Calculated properties

* HfTl4S4 [P-1, no. 2]: HSE06 calculated Eg (direct) 2.13 eV, calculated Eg (with SOC) 1.94 eV, calculated direct band gap with SOC 2.01 eV